Pb₃Ru₄Mn in I4/mmm, no. 139 by GGA-PBEsol → magnetization M 0.0 Bohr magnetons per atom
Au2InAlSSe3 in P1 by HSE → strong optical absorption onset E_onset at 10 μm⁻¹ 3.436 eV, 589 nm reflectivity 20.31 %, refractive index n (λ = 589 nm) 2.641, extinction coefficient k at 589 nm 0.000, refractive index n (λ = 193 nm) 2.095, extinction coefficient k at 193 nm 1.868
Al₄NiYGe₂ in R-3m, no. 166 by r2SCAN+rVV10 → density of states within about 0.2 eV of the Fermi energy 0.167 states/eV per atom
TiNaSe₄ in P2₁/c, no. 14, +2% biaxial strain parallel to (010) by PET-MAD-S 1.6 (machine-learned potential) → strain energy 3.290 meV/atom, average in-plane normal stress (+ tensile, − compressive) 1.065 GPa
Ti7Rh6 in R-3m by MACE-MPA-0 (machine-learned potential) → cell volume per atom 16 Å³/atom
Na2AuGaF6 in C2/m, on the lattice of Ag2AuGaF6 by HSE → me* 0.77 m₀
Al₂CoPd₆ in Fmmm, no. 69, +2% biaxial strain parallel to (001) by PET-OMat-S (machine-learned potential) → strain energy 6.456 meV/atom, average in-plane normal stress (+ tensile, − compressive) 3.349 GPa
SeO₃ in Cmcm, no. 63, at p = 4 GPa by r2SCAN+D3(BJ) → me* 0.54 m₀
Fe₂In₂STe₃ in P3m1, no. 156 by rev-vdW-DF2 → cell volume per atom 28 Å³/atom
AlAu₄Ag₄ in Cm, no. 8, +1% biaxial strain parallel to (001) by r²SCAN → lattice parameter a 12.27 angstrom, length of lattice vector b 4.187 angstrom, cell parameter along the c axis 8.595 angstrom, ρ_calc 13.38 g cm⁻³, mean nearest-neighbour (NN) spacing 2.796 angstrom, shortest bond length from Ag to its first coordination sphere 2.782 angstrom
OsLiCl₆ in R-3m, no. 166, at p = 1 GPa by HSE → max. atomic spin moment ms 2.180 μB
TaCo6Ti5 in Cmmm, at 20 GPa by WC → density of states within about 0.4 eV of the Fermi energy 1.092 states/eV per atom, max. atomic spin moment ms 0.000 μB